DFT results

According to r2SCAN, the (110) facet of Ba3Ga4Si2 in C2/m, no. 12 (8.1 Å slab) has an electron work function of 3.2 eV.

At the LDA level, a (110)-oriented film of MgZrPd2 (about 9 Å thick, with tin in place of the outermost magnesium) shows an electron work function of 4.2 eV.

At the r2SCAN level, the (11-20) surface of La4InGa3 in R-3m (13.3 Å film) (remark: doubtful: the cell's symmetry or starting geometry may have kept it from a lower structure) shows an electron work function of 3.1 eV.

At the r2SCAN level, the (110) facet of LaScGa2 in Fm-3m, no. 225 (5.0 Å slab) shows an electron work function of 2.9 eV.